Computed values

crystal; case; functional; remark; result
amorphous SiO₂ with a surface OH density of 4.1 nm⁻²; reaction O-H* + SiMe(OMe)3 → O-SiMe(OMe)2* + MeOH (first ligand exchange), 1.45 nm² cell; r2SCAN+rVV10; "this method missed its lab check on barriers; one patch of a glass that a learned potential made"; "intrinsic activation energy (adsorbed state to transition state) 1.28 eV; barrier height measured from the separated reactants 0.02 eV; ΔE‡_rev (adsorbed products → TS) 1.21 eV; effective barrier with desorption included (largest climb from any state to a later one along the reaction path) 1.28 eV"
(0001) surface of β-Si₃N₄ covered by 6.0 NH₂ and 6.0 NH per nm²; reaction N-H* + SiH2(NEt2)2 → N-SiH2(NEt2)* + HNEt2 (first ligand exchange), 1.50 nm² cell; r2SCAN+rVV10; this method missed its lab check on barriers; "ΔE‡ (from the adsorbed state) 1.17 eV; ETS − E(separated reactants) 0.52 eV; ΔE‡_rev (adsorbed products) 1.31 eV; overall reaction barrier, maximum energy rise from any state to a subsequent state, including product desorption 1.17 eV"
strained Si(001)-2x1:H (−3.0% in-plane, negative for compression); "reaction Ge (second layer) + Si (top layer) → Ge (top layer) + Si (second layer) (direct exchange between the top two layers; the two bonded atoms swap places directly, with no adatom or vacancy to help), 2.22 nm² cell"; rev-vdW-DF2//r2SCAN+rVV10; not checked against measurements; "Ea 3.00 eV; reverse reaction barrier 2.92 eV"
H-terminated Si(111) with one H per top-layer Si atom; "etch step (*Si)SiF3 + HF(g) + NH3(g) → *SiH + NH3(g) + SiF4(g) (HF breaking the last Si-Si back bond, with NH3 as the proton's relay; once the site has reacted with 2 HF), 1.15 nm² cell"; rev-vdW-DF2//r2SCAN+rVV10; r2SCAN+rVV10 missed its lab check on barriers; "barrier height measured from the adsorbed state 0.46 eV; ETS − E_separated reactants -0.45 eV; barrier for the reverse step, starting from the adsorbed products 1.49 eV; overall activation energy with desorption included, taken as the largest climb from any state to a later one 0.46 eV"